O-vacancy defect in amorphous In2O3 (number of atoms: 180, sample index: 6) was studied in DD-PBE0 (remark: a learned potential made the glass; not checked against measurements), where its (+2/0) charge transition level below the conduction band minimum, between the most stable site of each charge state equals -0.36 eV.
interstitial O in amorphous In-Ga-Zn oxide (In:Ga:Zn = 3:1:1) (at a site where it rests at charge 0 as a peroxide ion, with O bonded to Zn at 1.99 Å, In at 2.18 Å, and O bonded to In at 2.15 Å, In at 2.24 Å, In at 2.64 Å) was studied in HSE06 hybrid DFT (remark: a learned potential made the glass; not checked against measurements, and a related check on crystals missed; the RPA puts such levels lower in energy; one site in one model; includes a lasting rearrangement of the glass), where its Ec − ε(0/2−) equals 0.48 eV.